Q: What does RPBE give for a 3-atom Au cluster on Co(0001) (lowest heaped or upright form)?
A: The min. d(Au–Au), intracluster is 2.69 Å, the shortest interatomic distance to Co in the surface is 2.56 Å, the net Bader charge of the cluster is -0.67 e, the μ$_{spin}$(cluster), Hirshfeld is 0.2 μB and the energy to detach the cluster from the support with its shape held frozen (positive if bound) is 4.23 eV.

Task: estimate the r²SCAN+rVV10 result for Au_5 on fully CH$_3$-terminated Si(111) (one CH$_3$ on each top Si atom) (energetically preferred flat adsorption geometry).
Answer: min. d(Au–Au), intracluster 2.58 Å, shortest interatomic distance to H in the surface 2.78 Å, net Bader charge of the cluster -0.22 e, μ$_{spin}$(cluster), Hirshfeld 0.8 μB and energy to detach the cluster from the support with its shape held frozen (positive if bound) 0.98 eV

Task: estimate the r²SCAN+rVV10 result for Au_2 on NH-terminated TiN(111), NH filling every site of the next N layer (energetically preferred flat adsorption geometry) (remark: an idealized termination).
Answer: min. d(Au–Au), intracluster 2.57 Å, shortest interatomic distance to H in the surface 2.26 Å, net Bader charge of the cluster -0.57 e, μ$_{spin}$(cluster), Hirshfeld 0.6 μB and energy to detach the cluster from the support with its shape held frozen (positive if bound) 1.38 eV

Q: What does r²SCAN+rVV10 give for the clean ZrN(100) surface with an adsorbed Au_5 cluster (most stable structure that is 3D or stands on the surface) (remark: the program warned about an electronic state)?
A: The min. d(Au–Au), intracluster is 2.74 Å, the shortest interatomic distance to Zr in the surface is 2.78 Å, the net Bader charge of the cluster is -2.71 e, the μ$_{spin}$(cluster), Hirshfeld is 0.0 μB and the energy to detach the cluster from the support with its shape held frozen (positive if bound) is 9.72 eV.

Task: estimate the r²SCAN+rVV10 result for a 3-atom Au cluster on monolayer h-BN (lowest heaped or upright form).
Answer: min. d(Au–Au), intracluster 2.52 Å, shortest interatomic distance to N in the surface 2.22 Å, net Bader charge of the cluster -0.13 e, μ$_{spin}$(cluster), Hirshfeld 0.9 μB and energy to detach the cluster from the support with its shape held frozen (positive if bound) 1.28 eV

Q: What does r²SCAN+rVV10 give for a cluster of 2 Au atoms on the bare (0001) surface of α-Al$_2$O$_3$ (energetically preferred flat adsorption geometry) (remark: the flat form isn't level)?
A: The min. d(Au–Au), intracluster is 2.53 Å, the shortest interatomic distance to O in the surface is 2.15 Å, the net Bader charge of the cluster is -0.16 e, the μ$_{spin}$(cluster), Hirshfeld is 0.0 μB and the energy to detach the cluster from the support with its shape held frozen (positive if bound) is 2.14 eV.

Task: estimate the r²SCAN+rVV10 result for Au_3 cluster on low-cristobalite SiO$_2$(101) with 4.9 single silanol groups per square nanometre (most stable structure that is 3D or stands on the surface).
Answer: min. d(Au–Au), intracluster 2.60 Å, shortest interatomic distance to O in the surface 2.18 Å, net Bader charge of the cluster -0.02 e, μ$_{spin}$(cluster), Hirshfeld 0.9 μB and energy to detach the cluster from the support with its shape held frozen (positive if bound) 1.53 eV

Task: estimate the r²SCAN+rVV10 result for adsorbed Au cluster of size n = 3 on Al(111) (most stable structure that is 3D or stands on the surface).
Answer: min. d(Au–Au), intracluster 2.62 Å, shortest interatomic distance to Al in the surface 2.48 Å, μ$_{spin}$(cluster), Hirshfeld 0.0 μB and energy to detach the cluster from the support with its shape held frozen (positive if bound) 6.69 eV

Q: What does r²SCAN+rVV10 give for the clean TaC(100) surface with an adsorbed Au_3 cluster (most stable structure that is 3D or stands on the surface)?
A: The min. d(Au–Au), intracluster is 2.60 Å, the shortest interatomic distance to C in the surface is 2.19 Å, the net Bader charge of the cluster is -0.80 e, the μ$_{spin}$(cluster), Hirshfeld is 0.0 μB and the energy to detach the cluster from the support with its shape held frozen (positive if bound) is 5.03 eV.

Q: What does DFT (PBEsol) give for an adsorbed gold cluster of 3 atoms on clean distorted cubic TaN(100) (energetically preferred flat adsorption geometry) (remark: a soft, vacancy-free slab, unlike the real crystal)?
A: The min. d(Au–Au), intracluster is 2.80 Å, the shortest interatomic distance to Ta in the surface is 2.62 Å, the net Bader charge of the cluster is -1.31 e, the μ$_{spin}$(cluster), Hirshfeld is 0.0 μB and the energy to detach the cluster from the support with its shape held frozen (positive if bound) is 6.07 eV.

Task: estimate the DFT (PBEsol) result for a 4-atom Au cluster on Ti(0001) (lowest heaped or upright form) (remark: the program warned about an electronic state; the slab's magnetism may be an artefact).
Answer: min. d(Au–Au), intracluster 2.74 Å, shortest interatomic distance to Ti in the surface 2.60 Å, μ$_{spin}$(cluster), Hirshfeld 0.0 μB and energy to detach the cluster from the support with its shape held frozen (positive if bound) 11.44 eV

Q: What does r²SCAN+rVV10 give for Au_5 on ML 1T-HfS$_2$ (most stable structure that is 3D or stands on the surface)?
A: The min. d(Au–Au), intracluster is 2.61 Å, the shortest interatomic distance to S in the surface is 2.31 Å, the net Bader charge of the cluster is 0.25 e, the μ$_{spin}$(cluster), Hirshfeld is 0.0 μB and the energy to detach the cluster from the support with its shape held frozen (positive if bound) is 3.02 eV.

Q: What does r²SCAN+rVV10 give for a 2-atom Au cluster on bare MgO(100) (lowest heaped or upright form)?
A: The min. d(Au–Au), intracluster is 2.47 Å, the shortest interatomic distance to O in the surface is 2.11 Å, the net Bader charge of the cluster is -0.31 e, the μ$_{spin}$(cluster), Hirshfeld is 0.0 μB and the energy to detach the cluster from the support with its shape held frozen (positive if bound) is 1.97 eV.

Q: What does r²SCAN+rVV10 give for a 2-atom gold nucleus on the clean monoclinic HfO$_2$($\bar{1}$11) surface (energetically preferred flat adsorption geometry)?
A: The min. d(Au–Au), intracluster is 2.52 Å, the shortest interatomic distance to O in the surface is 2.09 Å, the net Bader charge of the cluster is -0.12 e, the μ$_{spin}$(cluster), Hirshfeld is 0.0 μB and the energy to detach the cluster from the support with its shape held frozen (positive if bound) is 2.63 eV.

Task: estimate the r²SCAN+rVV10 result for a supported Au_6 cluster on a single layer of WSe$_2$ (most stable structure that is 3D or stands on the surface).
Answer: min. d(Au–Au), intracluster 2.60 Å, shortest interatomic distance to Se in the surface 2.53 Å, net Bader charge of the cluster -0.24 e, μ$_{spin}$(cluster), Hirshfeld 0.0 μB and energy to detach the cluster from the support with its shape held frozen (positive if bound) 2.04 eV

Task: estimate the r²SCAN+rVV10 result for adsorbed Au cluster of size n = 6 on Pt(111) (most stable structure that is 3D or stands on the surface) (remark: the program warned about an electronic state).
Answer: min. d(Au–Au), intracluster 2.64 Å, shortest interatomic distance to Pt in the surface 2.66 Å, net Bader charge of the cluster 0.01 e, μ$_{spin}$(cluster), Hirshfeld 0.0 μB and energy to detach the cluster from the support with its shape held frozen (positive if bound) 10.08 eV

Q: What does r²SCAN+rVV10 give for a 6-atom gold nucleus on the graphene surface (energetically preferred flat adsorption geometry)?
A: The min. d(Au–Au), intracluster is 2.60 Å, the shortest interatomic distance to C in the surface is 3.32 Å, the net Bader charge of the cluster is 0.00 e, the μ$_{spin}$(cluster), Hirshfeld is 0.0 μB and the energy to detach the cluster from the support with its shape held frozen (positive if bound) is 1.19 eV.

Task: estimate the r²SCAN+rVV10 result for adsorbed Au cluster of size n = 4 on W(110) (most stable structure that is 3D or stands on the surface).
Answer: min. d(Au–Au), intracluster 2.70 Å, shortest interatomic distance to W in the surface 2.69 Å, net Bader charge of the cluster -1.66 e, μ$_{spin}$(cluster), Hirshfeld 0.0 μB and energy to detach the cluster from the support with its shape held frozen (positive if bound) 11.01 eV

Q: What does r²SCAN+rVV10 give for the clean AlN(10$\bar{1}$0) surface with an adsorbed Au_3 cluster (most stable structure that is 3D or stands on the surface)?
A: The min. d(Au–Au), intracluster is 2.55 Å, the shortest interatomic distance to N in the surface is 2.17 Å, the net Bader charge of the cluster is -0.66 e, the μ$_{spin}$(cluster), Hirshfeld is 0.7 μB and the energy to detach the cluster from the support with its shape held frozen (positive if bound) is 4.58 eV.

Q: What does r²SCAN+rVV10 give for a 5-atom Au cluster on Ag(111) (lowest heaped or upright form)?
A: The min. d(Au–Au), intracluster is 2.72 Å, the shortest interatomic distance to Ag in the surface is 2.72 Å, the net Bader charge of the cluster is -0.82 e, the μ$_{spin}$(cluster), Hirshfeld is 0.0 μB and the energy to detach the cluster from the support with its shape held frozen (positive if bound) is 8.32 eV.

Q: What does r²SCAN+rVV10 give for adsorbed Au cluster of size n = 5 on Mo(110) (energetically preferred flat adsorption geometry)?
A: The min. d(Au–Au), intracluster is 2.75 Å, the shortest interatomic distance to Mo in the surface is 2.67 Å, the net Bader charge of the cluster is -2.47 e, the μ$_{spin}$(cluster), Hirshfeld is 0.0 μB and the energy to detach the cluster from the support with its shape held frozen (positive if bound) is 14.63 eV.

Q: What does r²SCAN+rVV10 give for adsorbed Au cluster of size n = 5 on Ta(110) (energetically preferred flat adsorption geometry)?
A: The min. d(Au–Au), intracluster is 2.85 Å, the shortest interatomic distance to Ta in the surface is 2.68 Å, the net Bader charge of the cluster is -3.36 e, the μ$_{spin}$(cluster), Hirshfeld is 0.0 μB and the energy to detach the cluster from the support with its shape held frozen (positive if bound) is 17.82 eV.

Q: What does r²SCAN+rVV10 give for the clean GaN(10$\bar{1}$0) surface with an adsorbed Au_4 cluster (most stable structure that is 3D or stands on the surface)?
A: The min. d(Au–Au), intracluster is 2.54 Å, the shortest interatomic distance to N in the surface is 2.07 Å, the net Bader charge of the cluster is -0.28 e, the μ$_{spin}$(cluster), Hirshfeld is 0.0 μB and the energy to detach the cluster from the support with its shape held frozen (positive if bound) is 5.49 eV.

Task: estimate the r²SCAN+rVV10 result for a 3-atom Au cluster on Cu(111) (lowest heaped or upright form).
Answer: min. d(Au–Au), intracluster 2.61 Å, shortest interatomic distance to Cu in the surface 2.48 Å, net Bader charge of the cluster -0.64 e, μ$_{spin}$(cluster), Hirshfeld 0.0 μB and energy to detach the cluster from the support with its shape held frozen (positive if bound) 5.85 eV